Calculations on monoclinic Co7Ni2AgCu2 (#8) with PBEsol yield an electronic DOS in a window of about ±0.4 eV centered on the Fermi energy of 1.205 states/eV per atom, a spin polarisation in the vicinity of the Fermi level of -70.56 % and a highest spin moment of any atom of 1.702 μB.
With PET-OMat-S (machine-learned potential), we obtain for substitutional vanadium on the Ti site in hexagonal TiMoSSe3 (#187) (substitution level 1/6) (remark: doubtful: it includes the strain energy of another functional's geometry) a substitution energy of 0.93 eV.
With HSE06, we obtain for the (100) surface plane of monoclinic ordered In0.8Al0.2P0.4Sb0.6 (#5) (slab thickness = 19.5 Å) an EA of 3.14 eV.
With r²SCAN, we obtain for the (10-10) surface plane of trigonal Ba2Rh (#164) (slab thickness = 15.4 Å) a surface energy γ of 0.42 J/m².